DFT results

According to r2SCAN+SOC, the (111) surface of UIr3 (space group Pm-3m) (6.9 Å film) (remark: doubtful: it includes the strain energy of another functional's geometry) has a surface energy γ of 2.28 J m-2.